When the reaction O-Co(C5H5)* + H2O2 → O-Co(OOH)* + CpH (co-reactant's ligand exchange; following O-H* + CoCp2 → O-Co(C5H5)* + CpH; the grafted Co is bonded to one O and one OH of the surface) on α-cristobalite SiO2(101) terminated by 4.9 non-geminal single silanol groups per nm² (1.63 nm² cell) is calculated with rev-vdW-DF2//r2SCAN+rVV10 (remark: r2SCAN+rVV10 missed its lab check on barriers; a lower path may exist; a spin crossing wasn't calculated; the reference surface isn't in its lowest form; the reference surface relaxed to a lower form; the surface rearranged as it relaxed), the activation energy from the adsorbed state is 1.45 eV, the transition state energy with respect to the isolated reactants is 0.01 eV, the E_a,rev (from adsorbed products) is 0.73 eV and the overall energy barrier including desorption (largest rise from any state to a later one) is 1.77 eV.

When one adsorbed Co atom on an Ru(10-10) substrate is calculated with RPBE (remark: the same calculation in r2SCAN+rVV10 missed its lab check on metal adatoms; the program warned about an electronic state; the slab's magnetism may be an artefact), the adsorption energy relative to the free atom (negative = bound) is -3.886 eV.

We ran RPBE on Cu diffusion along the Σ13 (510)[001] symmetric tilt grain boundary in fcc Al (remark: the same calculation in r2SCAN missed its lab check; may depend on the cell's width) and found that its Arrhenius activation energy for diffusion along [1-50], including any point-defect formation term is 1.33 eV, its change in diffusion activation energy from bulk to boundary (direction of lowest activation energy) is -0.78 eV and its E_a,gb(min) − E_a,bulk + ΔE_seg is -1.25 eV.

We ran r2SCAN ΔSCF on r2SCAN+rVV10 geometries on a surface O atom (bonded to 3 Hf; 3.3 Å below the adsorbate-free surface's top heavy atom; one of 2 alike) beside intact adsorbed Zr(NMe2)4 on fluorinated monoclinic HfO2(-111) surface (18.3 F/nm²) (coverage 0.76 per nm²) (remark: its lab check passed, but had no case like this; the surface is metastable, as it has a lower form; a bond of the surface opens) and found that its BE(O 1s) relative to E_vac of the surface prior to adsorption (single-line experimental calibration) is 537.49 eV, its ΔE_B(O 1s) relative to the substrate line is -0.35 eV, its O 1s CLS in the initial-state approximation, relative to the substrate peak is -0.37 eV and its final-state term of ΔE_B(O 1s) relative to the substrate peak is 0.02 eV.

We ran r2SCAN+rVV10 on Sr+Sn co-substituted GaN in the zinc blende structure (cation site fractions: Sr 16.7%, Sn 16.7%) (stress-free, one quasi-random Ga32Sr8Sn8N48 cell) (remark: not checked against measurements) and found that its unit-cell parameter a is 4.728 Å.

When the reaction Mo(C6H6)2* + O* → Mo(cyclo[CCHCHCHCHCH])(C6H6)* + OH* on Mo(321) precovered with 10.8 O per nm² (1.67 nm² cell) is calculated with harmonic transition-state theory on optB88-vdW//rev-vdW-DF2 (remark: the same calculation in rev-vdW-DF2 missed its lab check on clean surfaces' barriers; includes a transfer of charge that depends on the cell, and is probably overstated; an adsorbed state may be short-lived; it may split as it lands; the barrier may be too high, as the path starts above the reactants' lowest state; may be too fast, as any rise to the separated fragments isn't counted), the log10 of the forward rate constant in site⁻¹ s⁻¹ at 200 °C and unit coverages is -14.5, the log10 of the forward rate constant in site⁻¹ s⁻¹ at 300 °C and unit coverages is -9.9 and the log10 of the forward rate constant in site⁻¹ s⁻¹ at 400 °C and unit coverages is -6.6.

When the etch step *Pd + *Cl → PdCl(g) (the Pd is an adatom, and takes Cl from the terrace) on Pd(111) whose terrace holds 1.0 Cl atoms per nm² (1.05 nm² cell) is calculated with RPBE//r2SCAN+rVV10 (remark: not checked against measurements; its electronic state is in doubt; the open-shell product is less sure), the overall reaction energy to the desorbed products is 1.84 eV, the energy change on desorption of the gaseous product is 1.81 eV and the energy to desorb the gaseous product from its lowest-energy adsorbed form found is 2.05 eV.

We ran r2SCAN+rVV10 on a surface F atom (bonded to Al; level with the adsorbate-free surface's top heavy atom; one of 5 alike) beside intact adsorbed WF6 on AlN(0001) with 0.75 F per top-layer Al atom (coverage 1.00 per nm²) (remark: the slab has an unscreened polarization field; a bond of the surface opens) and found that its fluorine–aluminum bond length is 1.65 Å.

When Ge_Zn in zinc-blende ZnSe [F-43m, cubic] (neutral, 1e20 defects/cm³) is calculated with HSE06 (partly with r2SCAN force constants) + T-matrix and Boltzmann transport (remark: the same calculation in r2SCAN missed its lab check; from a small supercell, whose images affect the defect strongly), the mean inverse phonon lifetime at 0.5 THz from the defect mass difference alone is 0.00024 ns⁻¹, the mean inverse phonon lifetime at 1 THz from the defect mass difference alone is 0.0056 ns⁻¹, the mean inverse phonon lifetime at 1.5 THz from the defect mass difference alone is 0.062 ns⁻¹, the mean inverse phonon lifetime at 2 THz from the defect mass difference alone is 0.49 ns⁻¹ and the mean inverse phonon lifetime at 3 THz from the defect mass difference alone is 0.64 ns⁻¹.

We ran ωB97X-D3(BJ) on the reactant complex of the gas-phase protolysis MoH(CH3O)Cp2 + CH3OH → Mo(CH3O)2Cp2 + H2 (singlet) and found that its entropy relative to the separated reactants at 298 K and 1 bar is -145.6 J/(mol K) and its net charge of the first reactant fragment from Hirshfeld population analysis is 0.12 e.

We ran r2SCAN+rVV10 on a single Co adatom on one layer of pseudomorphic Cu on Ir(111) (remark: not checked against measurements; the added element's arrangement is assumed) and found that its E_d (hopping, easiest direction) is 0.084 eV and its energy barrier for the exchange mechanism with a surface atom is 0.484 eV.

When an Al_Si-B_Si pair in diamond cubic silicon [Fd-3m, cubic] (net spin 0 μB at charge 0 and 1 μB at charge -1) is calculated with DFT-HSE06 (remark: the carrier changes its orbital on the way; from an extrapolated curve; such barriers missed their lab check, and real ones can be far lower), the electron capture barrier E_b (classical, CCD, initial charge state q = 0) is 1.01 eV.

When InSb (F-43m) with Bi on 6.25% of the Sb sites (9.0×10²⁰ cm⁻³) (periodic array of neutral dopants, at the undoped r2SCAN+rVV10 lattice, no spin-orbit coupling) is calculated with TASK on r2SCAN geometries (remark: not checked against measurements), the v_doped/v_undoped (conduction band velocity, supercell folding corrected, at the filling level for one electron per dopant) is 1.01, the spectral weight of the unfolded conduction band at the hypothetical E_F for n = N_dopant is 98 %, the Bi character of the conduction band at the Fermi level corresponding to one electron per dopant is 3.4 % and the fraction of the conduction band on the replaced host atom prior to doping, at the filling level for one electron per dopant is 3.3 %.

When an In atom (bonded to 5 O; 3.27 Å from the defect) at interstitial H (charge -1; as H on metal; nearest metals In at 1.8 Å, Ga at 2.2 Å, Zn at 2.6 Å, Zn at 2.7 Å and Ga at 2.9 Å) in amorphous phase of In-Ga-Zn-O with 5:1:6 cation stoichiometry is calculated with DFT-r2SCAN (remark: such values missed their lab check, which had only other elements; a learned potential made the glass; usually not the lowest form at this charge), the QCC C_Q for In-115 is 191 MHz and the EFG asymmetry parameter η is 0.61.

We ran DFT-r2SCAN on layered hexagonal AlN co-doped with 25 cat% Be and 25 cat% Ti, held flat (stress-free, one quasi-random Al24Be12Ti12N48 cell) (remark: not checked against measurements) and found that its unit-cell parameter a is 3.247 Å and its lattice constant c is 4.247 Å.

We ran transition-state theory on PBEsol with r2SCAN+rVV10's prefactor on an adsorbed Sb monomer at a type-B step (triangular microfacet) on Ag(111) (remark: the same calculation in r2SCAN+rVV10 missed its lab check on barriers; only a scale, as the barrier is under 3 kT) and found that its terrace diffusion hop rate per path at 25 °C is 2.6e+11 s⁻¹, its terrace diffusion hop rate per path at 100 °C is 3.8e+11 s⁻¹, its terrace diffusion hop rate per path at 250 °C is 5.9e+11 s⁻¹ and its terrace diffusion hop rate per path at 400 °C is 7.6e+11 s⁻¹.